Computed values

formula; symmetry; case; theory; remark; shortest Cu–As separation, defect charge +1 [Å]; off-center displacement of Cu (charge state +1) [Å]
Ga7AlAs8; F-43m; Cu on Ga's site, an ordered alloy, on the 4a site with 4 As neighbours at a mean 2.46 Å; HSE; this charge state isn't settled; 2.35; 0.01